Zr5Ga4 (P63/mcm): calculated and measured properties

Lattice constant c
- calculated, r2SCAN meta-GGA: 5.739 Å
- measured: 5.757 Å (Ti5Ga4 type)

Lattice constant a
- calculated, r2SCAN meta-GGA: 8.385 Å
- measured: 8.35 Å (Ti5Ga4 type)